Within HSEsol, corundum-type V2O3 (R-3c) is found to have a largest spin moment on one atom of 1.657 μB. As measured, it has an ordered moment of 1.2 μB (for V).

PrNiSi (P4/nmm) was studied in DFT-PBEsol, where its density equals 7.072 g/cm³, its mean distance to the nearest neighbour equals 2.545 Å, its lattice constant a equals 4.016 Å, its lattice constant c equals 6.629 Å and its mean distance from the Ni site to its 4 nearest neighbours equals 2.336 Å.

CsZn2BO3Cl2 (R32) (-0.5% biaxial strain in the (0001) plane) was studied in DFT-PBEsol, where its calculated smallest direct gap equals 4.256 eV.

Within PET-MAD-S 1.6 (machine-learned potential), ordered Mg0.5Cd0.5GeP2 (I-4) (remark: without LO-TO splitting) is found to have a top optical phonon of 374 cm⁻¹.

Within hybrid DFT (HSE06), CaMgTi2O6 (R3) (remark: doubtful) is found to have a hole mass (harmonic mean over directions) of 2.035 m_e.

FrAuSe (Cmcm) was studied in DFT-PBEsol (remark: without LO-TO splitting), where its top optical phonon equals 246 cm⁻¹.

Within DFT-PBEsol, K4Cu4SeS3 (Imm2) is found to have a volume of 21.6 Å³ per atom.

K2MgTiTe4 (I-42m) was studied in DFT (r2SCAN), where its mean electron mass equals 1.22 electron masses.

Within SevenNet-l3i5 (machine-learned potential), SrAgGa2Sn (Imm2) is found to have a lowest optical phonon at the zone centre (negative if imaginary) of 34.80 cm⁻¹.

ordered Cd0.25Mg0.75Se0.25Te0.75 (Amm2) was studied in DFT-PBEsol (remark: doubtful), where its mean electronic relative permittivity equals 6.133 and its long-wavelength refractive index (mean over directions) equals 2.476.

Within DFT (r2SCAN), ordered K3AuI0.5Br1.5 (C2) is found to have a mean electron mass of 0.92 electron masses.

BaLaSn2Ge2 (P-3m1) was studied in PET-OMat-S (machine-learned potential), where its energy of formation equals -0.58 eV per atom.

K2ZnO2 (I4/mmm) was studied in DFT (LDA), where its bulk modulus equals 50 GPa.

Within DFT (LDA), ordered InP0.25As0.5Sb0.25 (P-42m) (remark: without LO-TO splitting) is found to have a top optical phonon of 294 cm⁻¹.

Within hybrid DFT (HSE06), MgCd3Se2S2 (Cmm2) (remark: doubtful: it includes the strain energy of another functional's geometry) is found to have an energy of mixing from MgCd3S4 and MgCd3Se4 in the P-43m structure of 6.336 meV/atom.

Within rVV10+SOC, CsY2TlTe4 (P-6m2) is found to have a shear modulus (Hill average) of 17.16 GPa, a Young's modulus (Hill average) of 43.64 GPa, an elastic constant C11 of 50.41 GPa, an elastic constant C12 of 20.38 GPa and an elastic constant C13 of 22.13 GPa.